BaSrZr2As4 (space group P-3m1), 2/2 SL
functional: HSE06
computed band-gap energy: 0.00 eV

Ga2AsP (space group Pca2_1), 2/2 SL
functional: HSE03
computed band-gap energy: 1.57 eV
observed: GaP0.5As0.5 (alloy, F-43m): band gap 2.05 eV